DFT results

We ran r²SCAN+rVV10 on the (010) HfMoO<sub>4</sub> surface in Cmmm and found that its surface energy per unit area is 1.3 J m⁻².
We ran r²SCAN on TiCrC<sub>2</sub> in R-3m and found that its atomic volume is 9 A^3/atom.
When BaSrMgWO<sub>6</sub> in P4/nmm is calculated with HSE06, the computed bandgap is 4.4 eV.
When SrPd<sub>3</sub>Ga<sub>2</sub> in P6/mmm is calculated with r²SCAN, the bulk elastic modulus is 111 GPa.